DFT results

According to PBEsol, Vac_Sc⁰ (site 2 of 2) in Sc₂GaAlS₆ (R3) (30-site supercell) (remark: doubtful: the moment doesn't fit the electron count, so bands are partly filled on this k-mesh) has a computed widest gap near the Fermi level of 1.034 eV and a computed gap between filled and empty levels of 0.000 eV.